Simulation summary

C49 HfSi$_2$, (021) slab, Si-terminated, with Si and Hf beneath | r²SCAN | isotropic surface stress f (tensile positive): 1.9 N/m
Sr$_2$OCN$_2$ (R-3m), antisite N on the O sublattice (NO) | r2SCAN with HSE06 band edges | unpaired electron number in the q = +3 state: 2 | unpaired electron number in the q = +1 state: 0.00 | unpaired electron number in the q = 0 state: 1 | unpaired electron number in the q = -1 state: 0.00
Bi$_7$O$_5$F$_{11}$ (C2), single F ↔ O site swap, charge: 0 | r²SCAN | ΔE for site exchange of a nearby atom pair: 0.44 eV
In7AlP8 (F-43m), interstitial P | r2SCAN+rVV10 with HSE06 band edges | emission bandwidth at 300 K for hole capture by a center of charge -1: 0.30 eV
Sc$_2$TeO$_6$ (P4$_2$/mnm), interstitial H atom (H$_{i}$) | r2SCAN with HSE06 band edges | E$_{ZPL}$ (hole capture, initial charge -1): 2.72 eV | reorganisation energy λ for hole capture by a centre of charge -1: 1.04 eV | average phonon energy ⟨ħω⟩ for hole trapping at a defect of charge -1: 73 meV | lower-bound Huang-Rhys factor for capture of a hole by the defect with charge -1: 14.3 | classical barrier height E$_b$ for nonradiative h⁺ capture at q = -1: 0.67 eV | PL peak position for radiative hole capture by the -1 charge state: 1.67 eV
Si$_{0.067}$Mo$_{0.933}$Te$_2$ (P6$_3$/mmc), disordered solid solution | r2SCAN+rVV10 | mixing enthalpy ΔH$_{mix}$: 29.1 meV/atom | regular solution parameter Ω: 1.402 eV per shared site | D$_{calc}$: 7.42 g/cm³ | excess volume relative to Vegard's law: 0.4 %
Si$_2$ON$_2$ (Cmc2$_1$), interstitial H atom (H$_{i}$) | DD-RSH-CAM | (-/+) transition level above the valence band: 5.07 eV | (-/+) transition level below the conduction band: 3.06 eV
ordered Cd$_{0.5}$Zn$_{0.5}$Te (I-42d), antisite Te on the Cd sublattice (TeCd) | r2SCAN+rVV10 with HSE06 band edges | (+/2+) double donor level above the valence band: 0.08 eV | (+/2+) double donor level below the conduction band: 1.80 eV | (0/+) donor level above the valence band: 0.46 eV | (0/+) donor level below the conduction band: 1.42 eV | (-/0) acceptor level above the valence band: 1.34 eV | (-/0) acceptor level below the conduction band: 0.53 eV
Cu$_2$SrGeS$_4$ (P3$_2$21), (10-10) slab, terminated by a half-occupied layer of S, with S and Cu beneath, from the bulk band edges | HSE | E$_{vac}$ − E$_{CBM}$: 3.24 eV
BaLiSb (P6$_3$/mmc), (0001) slab, terminated by a half-occupied layer of Ba, with LiSb beneath, from the bulk band edges | r2SCAN+rVV10 (remark: The ionisation energy lies outside the usual range, so it may be wrong) | VBM depth below vacuum: 1.67 eV
La2Fe2S5 (Cmc21) | r²SCAN | nearest-neighbour Fe–S distance: 2.33 Å | nearest-neighbour La–S distance: 2.93 Å
Ga$_2$GeTe (I-42d), interstitial Ge (Ge$_{i}$) | r2SCAN+rVV10 with HSE06 band edges (remark: further charges may be stable) | emission bandwidth at 300 K for hole capture by a center of charge -2: 0.25 eV
CuBaSeF (P4/nmm), substitutional Br on the Se site (BrSe), Δμ at the growth limit of lowest defect ΔH$_f$ | r2SCAN with HSE06 band edges | defect formation energy of the +1 charge state for E$_F$ at the valence band edge: 0.50 eV | defect formation energy of the 0 charge state for E$_F$ at the valence band edge: 2.95 eV | defect formation energy of the -1 charge state for E$_F$ at the valence band edge: 4.52 eV
SrGe$_{0.25}$Si$_{0.75}$O$_3$ (C2/c), disordered solid solution | r²SCAN | mixing enthalpy ΔH$_{mix}$: 2.5 meV/atom | regular solution parameter Ω: 0.066 eV per shared site | D$_{calc}$: 3.83 g/cm³ | excess volume relative to Vegard's law: 0.0 %
Zr$_9$S$_2$ (I4$_1$/amd), (101) slab, ZrS$_2$-terminated, with 2 Zr beneath and, on the other side, Zr-terminated, with Zr and 3 Zr beneath | r²SCAN | mean surface energy γ: 1.67 J/m^2 | average isotropic surface stress (positive = tensile): 1.6 N/m
PtLi$_2$H$_6$ (Fm-3m), substitutional Zn on the Li site (ZnLi) | r2SCAN with HSE06 band edges | (0/+) donor level above the valence band: 3.86 eV | (0/+) donor level below the conduction band: 0.03 eV